With r²SCAN on HSE06 geometries, we obtain for Mg on Hf's site next to a vacancy of O in HfO2 (space group Pca21) (charge -1, spin 1/2, on the O site with 3 Hf at a mean 2.10 Å, about C1 symmetry, nucleus: O with 4 Hf at 2.10 to 2.32 Å, 2.2 Å from the atom with the most spin) (remark: the electron may be partly the host's own) an e²qQ/h for ¹⁷O of -1.11 MHz and a net spin within the atom's Voronoi cell of 0.075 electrons.